Q: What does DD-RSH-CAM give for Ca on Ge's site in diamond-cubic Ge in Fd-3m?
A: The shortest Ca–Ge separation, defect charge 0 is 2.74 Å, the Ca off-site displacement, q = 0 is 1.31 Å, the shortest Ca–Ge separation, defect charge -1 is 2.78 Å, the Ca off-site displacement, q = -1 is 1.24 Å, the shortest Ca–Ge separation, defect charge -2 is 2.80 Å and the Ca off-site displacement, q = -2 is 1.24 Å.